Computed values

compound; symmetry; case; theory; result
monoclinic BiMn2VO7 (bismuth manganese vanadium oxide); Cm, no. 8; biaxial ε∥ = -1%, (001) plane; LAK; theoretical band gap 1.07 eV
orthorhombic ZrSnSi2O8; Immm, no. 71; biaxial ε∥ = -4.5%, (001) plane; HSE06@PBE; theoretical band gap 5.52 eV
tetragonal CdCuO2 (cadmium copper oxide); P4/mmm, no. 123; -; GGA-PBE; theoretical band gap 0.00 eV
rhombohedral ordered PbTe0.5S0.5; R-3m, no. 166; -; PET-OMat-S (machine-learned potential); "shear modulus (Hill average) 20.84 GPa; Young's modulus (Hill average) 53.34 GPa; elastic constant C11 67.33 GPa; elastic constant C12 23.87 GPa; elastic constant C13 32.01 GPa; elastic constant C33 53.23 GPa"